crystal & space group & system & functional & result \\
\hline
lithium metaplumbate (Li$_{2}$PbO$_{3}$) & C2/c & (13$\bar{3}$) surface plane & r2SCAN meta-GGA & surface energy 0.68 J/m2 \\
In$_{2}$CuCa(010) surface & Cmcm & - & GGA-PBEsol & work function 3.04 eV \\
ZrLa$_{2}$N$_{3}$ & P$\bar{3}$m1 & - & r2SCAN meta-GGA & bulk modulus 166 GPa \\
Pt$_{2}$ZrSi$_{2}$ & I4/mmm & - & r2SCAN meta-GGA & density 11.13 g/cm³; energy above competing phases 138 meV/atom; cohesive energy 6.16 eV/atom; states at Fermi level 0.64 per eV per atom \\